Calculated properties

Experiment gives PdSrF4 (I4/mcm) a = 5.793, c = 10.747 Å (KBrF4 type). PdSrF₄ (space group #140) was studied in r2SCAN meta-GGA, where its lattice constant a equals 5.827 Å and its lattice constant c equals 10.68 Å.

The Cu_V defect in B2 RuV (space group #221) (25% Cu) was studied in r2SCAN meta-GGA, where its lattice constant a equals 2.971 Å, its mean distance from the doped site to its 8 nearest neighbours equals 2.573 Å and its change in volume per atom equals -1.547 %.

A (010) slab of TlNa₂As (space group #11) (4.5 Å film) was studied in HSE06 hybrid DFT, where its ionization potential equals 2.9 eV.

Within PET-OMAD-S (machine-learned potential), Ag₂PtY (space group #139) is found to have a lowest optical phonon at the zone centre (negative if imaginary) of 85.51 cm⁻¹.

Within DFT (PBEsol), a (110) slab of PdPt₄Fe₅ (space group #10) (6.9 Å film) is found to have a computed band gap of 0.0 eV.

InPdTi (space group #189) was studied in MACE-MPA-0 (machine-learned potential), where its formation energy equals -0.4 eV/atom.

Within HSE12s, the (010) surface of BiInSe3 (space group Pnma) (8.2 Å film) (remark: doubtful: the step to a band edge, which was taken from another method's bands, may not hold here) is found to have an ionization potential of 6.4 eV.

Within MACE-MPA-0 (machine-learned potential), CoZr₂Si₂ (space group #12) is found to have a volume of 16 Å³/atom.

Within HSE06+D3, a sheet of AuInTe2 (space group Pccm) (4 layers) is found to have a computed smallest direct gap of 2.002 eV.

Ta3Fe7CoSn (space group R3m) was studied in r2SCAN meta-GGA, where its magnetic moment equals 1.3 μB/atom.

Within DFT (PBEsol), the Mn_Cu defect in CuSr₂ (space group #140) (1 in 8) is found to have a density of states within about 0.4 eV of the Fermi level of 0.903 states/eV per atom, a spin polarisation near the Fermi level of -9.55 %, a net spin moment of the cell of 3.943 μB and a largest spin moment on one atom of 3.883 μB.

Within vdW-DF-cx, the Pt_Pd defect (next to 5 Al and 7 Pd) in Al₃Pd₅ (space group #55) (1 in 20) (remark: doubtful: it includes the strain energy of another functional's geometry) is found to have a substitution energy of -0.2 eV.

Within DFT-LDA, a (100) film of Mg2ScSn3 (about 9 Å thick ({110} on the underlying tetragonal axes)) is found to have a work function of 4.1 eV.

The Al_Sn defect (site 3 of 3) in Sn₃BaS₄ (space group #6) (1 in 12) was studied in WC, where its computed gap between filled and empty levels equals 0.000 eV.

Within MS-B86bl, a (110) slab of Ir₅TiSc₄ (space group #123) (8.7 Å film) is found to have a work function of 4.1 eV.

The Mg_Ir defect in Ir₃Nb (space group #221) (4.17% Mg) was studied in r2SCAN meta-GGA, where its lattice constant a equals 3.906 Å, its mean distance from the doped site to its 12 nearest neighbours equals 2.792 Å and its change in volume per atom equals 0.502 %.

Within optB88-vdW, W₂TaS₅Se (space group #8) is found to have a density of states within about 0.4 eV of the Fermi level of 0.388 states/eV per atom.

In₃SbS₆ (space group #11) was studied in B3LYP, where its computed widest gap near the Fermi level equals 2.689 eV and its computed gap between filled and empty levels equals 2.689 eV.

Within SG4, the (110) surface of Ag2BiSbSe4 (space group Imma) (11.4 Å film) is found to have an electron affinity of 3.8 eV.

Within r2SCAN meta-GGA, the Sb_Te defect in MnPd₂Te₄ (space group #141) (1 in 16) (remark: doubtful) is found to have a substitution energy of 0.2 eV.

A (010) slab of MoTi₄ (space group #11) (6.5 Å film) was studied in BEEF-vdW (remark: doubtful: it includes the strain energy of another functional's geometry), where its surface energy equals 2.0 J/m2.

Within PET-OMAD-S (machine-learned potential), Mg3ZnW4N8 (space group C2/m) is found to have a volume of 10 Å³/atom.

Hf4IrAu (space group P4/mmm) was studied in DFT (PBEsol), where its volume equals 19 Å³/atom.

A (100) film of Ta2WMn (about 9 Å thick ({110} on the underlying cubic axes)) was studied in HSE12s+SOC, where its work function equals 4.9 eV.

Within HSE06 hybrid DFT, PdSr₂ (space group #140) (remark: doubtful: it includes the strain energy of another functional's geometry) is found to have a formation energy of -0.5 eV/atom.

AgCuCr₂SbS₆ (space group #5) was studied in DFT-LDA (remark: doubtful: it includes the strain energy of another functional's geometry), where its formation energy equals -0.4 eV/atom.

Within DFT (PBEsol), the La_Au⁰ defect (12-fold site) in Zn₃Au₉La (space group #2) (26-atom cell) is found to have a density of states within about 0.4 eV of the Fermi level of 0.367 states/eV per atom.

Within optB86b-vdW, a (101̄0) slab of Cu₂Ti (space group #191) (10.9 Å film) is found to have a work function of 4.9 eV.

A (110) slab of Al₂NiRh (space group #225) (4.1 Å film) was studied in DFT (PBEsol), where its density of states within about 0.2 eV of the Fermi level equals 0.597 states/eV per atom.

Ca₃PClBr₂ (space group #123) was studied in PBEsol+D3(BJ), where its elastic constant C44 equals 19.08 GPa, its Poisson's ratio (Hill average) equals 0.231, its longitudinal speed of sound in a polycrystal equals 5.138 km/s, its transverse speed of sound in a polycrystal equals 3.039 km/s and its elastic Debye temperature equals 337.1 K.

A (010) slab of CaSr₅O₆ (space group #12) (16.1 Å film) was studied in DFT (PBEsol), where its electron affinity equals 1.2 eV.

Within DFT (PBEsol), the Zn_Cu defect in CuNi₃ (space group #12) (1 in 9) (remark: doubtful) is found to have a net spin moment of the cell of 14.07 μB.